r²SCAN predicts that CsPdP4O12 [P21] has a site-projected magnetic moment of Pd of 0.62 μ_B.

r²SCAN predicts that KAc₂RuO₅ [P4/mbm] has an EFG V_zz (K) of -1.71 ×10²¹ V/m², an EFG asymmetry (K) of 0.00, a K quadrupolar coupling constant C_Q (absolute value) of 2.49 MHz, a K NQR frequency ν_NQR (highest line) of 1.25 MHz, an EFG V_zz (Ac) of 22.7 ×10²¹ V/m² and an EFG asymmetry (Ac) of 0.24.

r²SCAN predicts that cerium tetraboride (CeB₄) [P4/mbm] has an unscreened free-electron (Drude) plasma energy of 2.88 eV, a smallest eigenvalue of the unscreened plasma frequency tensor of 2.51 eV, a lowest plasmon energy of 17.60 eV, a total solar absorptance of an opaque surface of 49 %, a light transmittance τ_v of a 10 nm layer of 18 % and a bandwidth of hyperbolic dispersion of 0.00 eV.

HSE gives AcOAt [P4/nmm] a theoretical E_g of 4.06 eV.